DFT results

Task: estimate the PET-OMat-S+D3(BJ) (machine-learned potential) result for trigonal WSSe in P-3m1, No. 164 (under +4.5% shear between [1-100] and [11-20]).
Answer: strain energy per atom 9.818 meV/atom and shear stress component 3.748 GPa

Task: estimate the PET-MAD-S 1.6 (machine-learned potential) result for monoclinic Ru2SnSeS2 in Pc, No. 7 (+2% uniaxial deformation along [010]).
Answer: strain energy per atom 5.054 meV/atom and uniaxial stress σ (positive in tension) 4.513 GPa

Q: What does MACE-MPA-0 (machine-learned potential) give for tetragonal PbSn4SeTe4 in I4/mmm, No. 139 (biaxial ε∥ = +1%, (001) plane)?
A: The strain energy per atom is 2.017 meV/atom and the mean biaxial stress (tension positive) is 0.977 GPa.

Q: What does SevenNet-0 (machine-learned potential) give for tetragonal LaCo2B2 in I4/mmm, No. 139 (biaxial ε∥ = +0.8%, (001) plane)?
A: The strain energy per atom is 1.405 meV/atom and the mean biaxial stress (tension positive) is 2.082 GPa.

Task: estimate the PET-OMat-S (machine-learned potential) result for Zr3Ag4Ge2 in P-62m (-1% biaxial strain in the (0001) plane).
Answer: strain energy per atom 1.172 meV/atom and mean biaxial stress (tension positive) -1.029 GPa

Q: What does PBE give for monoclinic Pb5S4Se in C2/m, No. 12 (under biaxial strain of +3% in the (001) plane, other dimensions fixed)?
A: The strain energy per atom is 17.45 meV/atom and the mean biaxial stress (tension positive) is 3.239 GPa.

Task: estimate the PET-MAD-S 1.6 (machine-learned potential) result for monoclinic NbVO5 in Cm, No. 8 (biaxial ε∥ = -3.6%, (001) plane).
Answer: strain energy per atom 28.68 meV/atom and mean biaxial stress (tension positive) -8.750 GPa

Task: estimate the PBEsol result for tetragonal BaPbTi2O6 in I4mm, No. 107 (biaxial ε∥ = +1%, (110) plane) (remark: doubtful: it relaxed to a cell whose proportions differ from the given one's by over 8%).
Answer: strain energy per atom 1.505 meV/atom and mean biaxial stress (tension positive) 1.824 GPa

Task: estimate the PET-OMat-S (machine-learned potential) result for monoclinic SnSi2C3 in Cm, No. 8 (biaxial ε∥ = -0.75%, (001) plane).
Answer: strain energy per atom 1.883 meV/atom and mean biaxial stress (tension positive) -3.296 GPa

Task: estimate the Tersoff (force field) result for trigonal Ge5Si7 in P3m1, No. 156 (under biaxial strain of -1.5% in the (10-10) plane, other dimensions fixed).
Answer: strain energy per atom 6.549 meV/atom and mean biaxial stress (tension positive) -3.433 GPa

Q: What does PET-OMat-S (machine-learned potential) give for triclinic Ga4PAsSb2 in P1, No. 1 (+0.75% uniaxial deformation along [100])?
A: The strain energy per atom is 0.408 meV/atom and the uniaxial stress σ (positive in tension) is 0.661 GPa.

Q: What does MACE-MPA-0 (machine-learned potential) give for AlB3As4 in P-43m (-1.5% biaxial strain in the (001) plane)?
A: The strain energy per atom is 3.035 meV/atom and the mean biaxial stress (tension positive) is -2.061 GPa.